{"formula": "one hydrogen atom introduced into the amorphous Ti₃₅Al₁₅N₅₀ structure", "case": "in one cell, at the highest saddle of the easiest endless path, with nearby atoms N 1.28, Ti 1.88, Ti 1.92, Ti 2.02 Å away, without zero-point energy", "xc": "PBEsol on rescaled r²SCAN geometries", "remark": "not checked against measurements; for H in metallic glasses such barriers are mostly above the measured ones; a learned potential made the glass", "permeation activation energy (per atom, referenced to gas-phase H₂) [eV]": 1.20, "activation energy of the diffusion coefficient [eV]": 1.84}
{"formula": "one nitrogen atom introduced into the amorphous W₂N structure", "case": "in one cell, at the highest saddle of the easiest endless path, with nearby atoms W 1.96, W 2.00, W 2.25, W 2.30, W 2.33 Å away, without zero-point energy", "xc": "RPBE on rescaled r²SCAN geometries", "remark": "not checked against measurements; exchange with the host's own atoms wasn't searched, and may be easier; for H in metallic glasses such barriers are mostly above the measured ones; a learned potential made the glass", "permeation activation energy (per atom, referenced to gas-phase N₂) [eV]": 0.77, "activation energy of the diffusion coefficient [eV]": 1.70}
{"formula": "an extra C atom in amorphous Ta2N", "case": "mean over cells, without zero-point energy", "xc": "r²SCAN", "remark": "not checked against measurements; an unconverged hop may be higher; for H in metallic glasses such barriers are mostly above the measured ones; a learned potential made the glass", "activation energy of permeation (per atom, from diamond) [eV]": 1.32, "activation energy of the diffusion coefficient [eV]": 2.61}
{"formula": "one chlorine atom introduced into the amorphous WN structure", "case": "in one cell, at the highest saddle of the easiest endless path, with nearby atoms W 2.18, N 2.28, W 2.41, W 2.68 Å away, without zero-point energy", "xc": "RPBE on rescaled r²SCAN geometries", "remark": "not checked against measurements; for H in metallic glasses such barriers are mostly above the measured ones; a learned potential made the glass", "permeation activation energy (per atom, referenced to gas-phase Cl₂) [eV]": 5.07}
{"formula": "one oxygen atom introduced into the amorphous W₂N structure", "case": "single cell, highest saddle point on the lowest-barrier percolation path, W neighbors at 1.94, 1.97 and 1.99 Å, no ZPE correction", "xc": "RPBE on rescaled r²SCAN geometries", "remark": "not checked against measurements; a cell of the glass isn't fully settled; for H in metallic glasses such barriers are mostly above the measured ones; a learned potential made the glass", "overall activation barrier per atom for permeation from triplet O₂ in the gas phase [eV]": -0.01, "activation energy of the diffusion coefficient [eV]": 2.06}
{"formula": "one carbon atom introduced into the amorphous Ru₅₀Ta₅₀ structure", "case": "in one cell, at the highest saddle of the easiest endless path, with nearby atoms Ta 2.07, Ta 2.12, Ta 2.17, Ta 2.19, Ru 2.20 Å away, without zero-point energy", "xc": "r²SCAN", "remark": "not checked against measurements; for H in metallic glasses such barriers are mostly above the measured ones; a learned potential made the glass", "activation energy of permeation (per atom, from diamond) [eV]": 0.83, "activation energy of the diffusion coefficient [eV]": 1.61}
{"formula": "one carbon atom introduced into the amorphous Ta₄N₅ structure", "case": "in one cell, at the highest saddle of the easiest endless path, with nearby atoms N 1.50, Ta 2.02, Ta 2.06, Ta 2.37 Å away, without zero-point energy", "xc": "RPBE on rescaled r²SCAN geometries", "remark": "not checked against measurements; for H in metallic glasses such barriers are mostly above the measured ones; a learned potential made the glass", "activation energy of permeation (per atom, from diamond) [eV]": 3.42, "activation energy of the diffusion coefficient [eV]": 3.08}
{"formula": "an extra O atom in amorphous W4N", "case": "mean over cells, without zero-point energy", "xc": "PBEsol on rescaled r²SCAN geometries", "remark": "not checked against measurements; for H in metallic glasses such barriers are mostly above the measured ones; a learned potential made the glass", "overall activation barrier per atom for permeation from triplet O₂ in the gas phase [eV]": -0.69}
{"formula": "one boron atom introduced into the amorphous MoN structure", "case": "in one cell, at the highest saddle of the easiest endless path, with nearby atoms N 1.97, Mo 2.02, Mo 2.04, Mo 2.25, Mo 2.25, Mo 2.55 Å away, without zero-point energy", "xc": "PBEsol on rescaled r²SCAN geometries", "remark": "not checked against measurements; for H in metallic glasses such barriers are mostly above the measured ones; a learned potential made the glass", "activation energy of permeation (per atom, from α-rhombohedral B) [eV]": 2.32, "activation energy of the diffusion coefficient [eV]": 3.26}
{"formula": "one hydrogen atom introduced into the amorphous TiN structure", "case": "not ZPE-corrected, mean across cells", "xc": "r²SCAN", "remark": "not checked against measurements; for H in metallic glasses such barriers are mostly above the measured ones; a learned potential made the glass", "permeation activation energy (per atom, referenced to gas-phase H₂) [eV]": 1.30, "activation energy of the diffusion coefficient [eV]": 2.01}
{"formula": "one fluorine atom introduced into the amorphous TaN structure", "case": "in one cell, at the highest saddle of the easiest endless path, with nearby atoms Ta 2.07, N 2.21, N 2.22, N 2.22, Ta 2.22 Å away, without zero-point energy", "xc": "RPBE on rescaled r²SCAN geometries", "remark": "not checked against measurements; an unconverged hop may be higher; for H in metallic glasses such barriers are mostly above the measured ones; a learned potential made the glass", "permeation activation energy (per atom, referenced to gas-phase F₂) [eV]": -0.60, "activation energy of the diffusion coefficient [eV]": 2.80}
{"formula": "one chlorine atom introduced into the amorphous Ta₃₆Si₁₄N₅₀ structure", "case": "not ZPE-corrected, mean across cells", "xc": "r²SCAN", "remark": "not checked against measurements; leaves out a cell with no converged saddle; for H in metallic glasses such barriers are mostly above the measured ones; a learned potential made the glass", "permeation activation energy (per atom, referenced to gas-phase Cl₂) [eV]": 3.84}
{"formula": "one carbon atom introduced into the amorphous WSi₂ structure", "case": "in one cell, at the highest saddle of the easiest endless path, with nearby atoms Si 1.84, W 1.97, W 2.18, W 2.45 Å away, without zero-point energy", "xc": "RPBE on rescaled r²SCAN geometries", "remark": "not checked against measurements; a cell of the glass isn't fully settled; for H in metallic glasses such barriers are mostly above the measured ones; a learned potential made the glass", "activation energy of permeation (per atom, from diamond) [eV]": 2.40, "activation energy of the diffusion coefficient [eV]": 2.33}
{"formula": "one oxygen atom introduced into the amorphous Ru₅₀Ta₅₀ structure", "case": "not ZPE-corrected, mean across cells", "xc": "RPBE on rescaled r²SCAN geometries", "remark": "not checked against measurements; for H in metallic glasses such barriers are mostly above the measured ones; a learned potential made the glass", "overall activation barrier per atom for permeation from triplet O₂ in the gas phase [eV]": -1.20, "activation energy of the diffusion coefficient [eV]": 1.55}
{"formula": "one hydrogen atom introduced into the amorphous Ta₄N₅ structure", "case": "in one cell, at the highest saddle of the easiest endless path, with nearby atoms N 1.25, N 1.36, Ta 2.06, Ta 2.40, Ta 2.59 Å away, without zero-point energy", "xc": "r²SCAN", "remark": "not checked against measurements; for H in metallic glasses such barriers are mostly above the measured ones; a learned potential made the glass", "permeation activation energy (per atom, referenced to gas-phase H₂) [eV]": 1.72, "activation energy of the diffusion coefficient [eV]": 1.97}
{"formula": "an extra H atom in amorphous Ru50Ta50", "case": "in one cell, at the highest saddle of the easiest endless path, with nearby atoms Ru 1.74, Ta 1.88, Ta 1.90 Å away, without zero-point energy", "xc": "r²SCAN", "remark": "this method missed its lab check on diffusion barriers; for H in metallic glasses such barriers are mostly above the measured ones; a learned potential made the glass", "permeation activation energy (per atom, referenced to gas-phase H₂) [eV]": 0.14, "activation energy of the diffusion coefficient [eV]": 0.60}
{"formula": "one hydrogen atom introduced into the amorphous W₂N structure", "case": "in one cell, at the highest saddle of the easiest endless path, with nearby atoms W 1.88, W 1.91, W 2.01, W 2.36 Å away, without zero-point energy", "xc": "RPBE on rescaled r²SCAN geometries", "remark": "not checked against measurements; for H in metallic glasses such barriers are mostly above the measured ones; a learned potential made the glass", "permeation activation energy (per atom, referenced to gas-phase H₂) [eV]": 0.73}
{"formula": "an extra F atom in amorphous Ti42Si8N50", "case": "in one cell, at the highest saddle of the easiest endless path, with nearby atoms Ti 1.97, Ti 2.01, N 2.15, N 2.25 Å away, without zero-point energy", "xc": "PBEsol on rescaled r²SCAN geometries", "remark": "not checked against measurements; for H in metallic glasses such barriers are mostly above the measured ones; a learned potential made the glass", "permeation activation energy (per atom, referenced to gas-phase F₂) [eV]": -1.38, "activation energy of the diffusion coefficient [eV]": 3.06}
{"formula": "an extra N atom in amorphous Ru50Ta50", "case": "in one cell, at the highest saddle of the easiest endless path, with nearby atoms Ru 2.02, Ta 2.03, Ru 2.06, Ta 2.12, Ta 2.21, Ta 2.57 Å away, without zero-point energy", "xc": "r²SCAN", "remark": "not checked against measurements; for H in metallic glasses such barriers are mostly above the measured ones; a learned potential made the glass", "permeation activation energy (per atom, referenced to gas-phase N₂) [eV]": -0.11, "activation energy of the diffusion coefficient [eV]": 1.88}
{"formula": "an extra N atom in amorphous Ta2N", "case": "mean over cells, without zero-point energy", "xc": "PBEsol on rescaled r²SCAN geometries", "remark": "not checked against measurements; exchange with the host's own atoms wasn't searched, and may be easier; for H in metallic glasses such barriers are mostly above the measured ones; a learned potential made the glass", "permeation activation energy (per atom, referenced to gas-phase N₂) [eV]": -0.38, "activation energy of the diffusion coefficient [eV]": 2.11}
{"formula": "one oxygen atom introduced into the amorphous Ta₂N structure", "case": "single cell, highest saddle point on the lowest-barrier percolation path, Ta neighbors at 1.98, 1.99 and 2.20 Å, no ZPE correction", "xc": "RPBE on rescaled r²SCAN geometries", "remark": "not checked against measurements; for H in metallic glasses such barriers are mostly above the measured ones; a learned potential made the glass", "overall activation barrier per atom for permeation from triplet O₂ in the gas phase [eV]": -1.82}
{"formula": "an extra F atom in amorphous WN", "case": "mean over cells, without zero-point energy", "xc": "PBEsol on rescaled r²SCAN geometries", "remark": "not checked against measurements; a cell of the glass isn't fully settled; for H in metallic glasses such barriers are mostly above the measured ones; a learned potential made the glass", "permeation activation energy (per atom, referenced to gas-phase F₂) [eV]": 0.20, "activation energy of the diffusion coefficient [eV]": 2.72}
{"formula": "one oxygen atom introduced into the amorphous W₂C structure", "case": "single cell, highest saddle point on the lowest-barrier percolation path, W neighbors at 1.91, 1.93 and 1.96 Å, no ZPE correction", "xc": "r²SCAN", "remark": "not checked against measurements; for H in metallic glasses such barriers are mostly above the measured ones; a learned potential made the glass", "overall activation barrier per atom for permeation from triplet O₂ in the gas phase [eV]": 0.61, "activation energy of the diffusion coefficient [eV]": 3.05}
{"formula": "one oxygen atom introduced into the amorphous Mo₂C structure", "case": "in one cell, at the highest saddle of the easiest endless path, with nearby atoms Mo 2.01, Mo 2.09, Mo 2.11, Mo 2.25, C 2.29, Mo 2.48 Å away, without zero-point energy", "xc": "RPBE on rescaled r²SCAN geometries", "remark": "not checked against measurements; for H in metallic glasses such barriers are mostly above the measured ones; a learned potential made the glass", "overall activation barrier per atom for permeation from triplet O₂ in the gas phase [eV]": 0.13, "activation energy of the diffusion coefficient [eV]": 2.06}
{"formula": "one chlorine atom introduced into the amorphous Ta₂N structure", "case": "not ZPE-corrected, mean across cells", "xc": "PBEsol on rescaled r²SCAN geometries", "remark": "not checked against measurements; a saddle's energy may be too low, if the glass itself settled; an unconverged hop may be higher; a cell of the glass isn't fully settled; for H in metallic glasses such barriers are mostly above the measured ones; a learned potential made the glass", "permeation activation energy (per atom, referenced to gas-phase Cl₂) [eV]": 2.45}
{"formula": "one oxygen atom introduced into the amorphous Ti₃₅Al₁₅N₅₀ structure", "case": "not ZPE-corrected, mean across cells", "xc": "PBEsol on rescaled r²SCAN geometries", "remark": "not checked against measurements; the glass itself settled at a saddle, which makes this unsure; leaves out a cell with no converged saddle; for H in metallic glasses such barriers are mostly above the measured ones; a learned potential made the glass", "overall activation barrier per atom for permeation from triplet O₂ in the gas phase [eV]": -1.59}
{"formula": "one oxygen atom introduced into the amorphous Ta₇₅Si₂₅ structure", "case": "in one cell, at the highest saddle of the easiest endless path, with nearby atoms Ta 2.02, Ta 2.10, Ta 2.19, Ta 2.57 Å away, without zero-point energy", "xc": "RPBE on rescaled r²SCAN geometries", "remark": "not checked against measurements; for H in metallic glasses such barriers are mostly above the measured ones; a learned potential made the glass", "overall activation barrier per atom for permeation from triplet O₂ in the gas phase [eV]": -1.69, "activation energy of the diffusion coefficient [eV]": 1.66}
{"formula": "an extra C atom in amorphous W2N", "case": "in one cell, at the highest saddle of the easiest endless path, with nearby atoms W 2.04, W 2.05, W 2.09, W 2.13, W 2.50 Å away, without zero-point energy", "xc": "PBEsol on rescaled r²SCAN geometries", "remark": "not checked against measurements; for H in metallic glasses such barriers are mostly above the measured ones; a learned potential made the glass", "activation energy of permeation (per atom, from diamond) [eV]": 1.90, "activation energy of the diffusion coefficient [eV]": 3.39}
{"formula": "one nitrogen atom introduced into the amorphous MoN structure", "case": "single cell, highest saddle point on the lowest-barrier percolation path, Mo neighbors at 1.86, 2.03 and 2.26 Å, no ZPE correction", "xc": "r²SCAN", "remark": "not checked against measurements; the glass itself settled at a saddle, which makes this unsure; one hop may have a higher saddle; the chain of hops may not join up in DFT; exchange with the host's own atoms wasn't searched, and may be easier; for H in metallic glasses such barriers are mostly above the measured ones; a learned potential made the glass", "permeation activation energy (per atom, referenced to gas-phase N₂) [eV]": 1.80}
{"formula": "one fluorine atom introduced into the amorphous Ta₂N structure", "case": "not ZPE-corrected, mean across cells", "xc": "RPBE on rescaled r²SCAN geometries", "remark": "not checked against measurements; a cell of the glass isn't fully settled; for H in metallic glasses such barriers are mostly above the measured ones; a learned potential made the glass", "permeation activation energy (per atom, referenced to gas-phase F₂) [eV]": -0.54}
{"formula": "one chlorine atom introduced into the amorphous Ti₃₅Si₂₂N₄₃ structure", "case": "in one cell, at the highest saddle of the easiest endless path, with nearby atoms Si 2.52, Ti 2.54, N 2.60, Si 2.61, Ti 2.61, Ti 2.62, N 2.64, N 2.81, N 2.87, Ti 3.02 Å away, without zero-point energy", "xc": "PBEsol on rescaled r²SCAN geometries", "remark": "not checked against measurements; the chain of hops may not join up in DFT; for H in metallic glasses such barriers are mostly above the measured ones; a learned potential made the glass", "permeation activation energy (per atom, referenced to gas-phase Cl₂) [eV]": 1.37}
{"formula": "one chlorine atom introduced into the amorphous Ta₄N₅ structure", "case": "in one cell, at the highest saddle of the easiest endless path, with nearby atoms Ta 2.36, N 2.38, N 2.43, N 2.52, N 2.52, Ta 2.58, Ta 2.63, Ta 2.99 Å away, without zero-point energy", "xc": "RPBE on rescaled r²SCAN geometries", "remark": "not checked against measurements; for H in metallic glasses such barriers are mostly above the measured ones; a learned potential made the glass", "permeation activation energy (per atom, referenced to gas-phase Cl₂) [eV]": 3.25}